Computed values

| compound | symmetry | system | method | remark | result |
|---|---|---|---|---|---|
| V2Mo3 | R-3m | - | DFT (r2SCAN) | - | lattice parameter along the a axis 4.338 Å; lattice parameter c 13.45 Å; density 8.861 g/cm3; average nearest-neighbor distance 2.652 Å |
| Cs2TlInTe2 | Pm | - | r²SCAN+SOC | - | formation energy from the elements -0.76 eV atom⁻¹ |
| fergusonite YTaO4 | C2/c | uniaxially strained by +3% along [100] | DFT (PBEsol) | - | E_strain 5.931 meV atom⁻¹; stress along the uniaxial loading direction (positive for tension) 4.852 GPa |
| Au6In | P4/mmm | - | SevenNet-l3i5 (machine-learned potential) | without LO-TO splitting | highest-frequency Γ mode without LO–TO splitting 135 cm^-1 |